Simulation summary

Li2MgH4 (Fd-3m) was studied in r²SCAN, where its magnetization M equals 0.0 μB/atom.